Computed values

According to r²SCAN+rVV10, a surface In atom (bonded to 3 As, and to N of the adsorbate; 0.2 Å below the adsorbate-free surface's top heavy atom) beside the adsorbed product of the step Hf(NMe2)4 → Hf(NMe2)3* + NMe2* on bare, unpassivated (110) InAs (coverage 0.64 per nm²) (remark: the product may have lower forms) has a minimum In–As bond length of 2.62 Å, a max. In-As bond distance of 2.72 Å and a distance from surface In to the bonded N atom of the adsorbate of 2.10 Å.